high-temperature clinoenstatite (MgSiO3) in C2/c, +0.75% biaxial strain in the (001) plane by PBE -> E_strain 0.667 meV per atom, mean in-plane stress σ_∥ (positive = tensile) 1.319 GPa
Co3RuLi4O8 in No. 166 by LDA -> net magnetic moment μ 0.04 μB/atom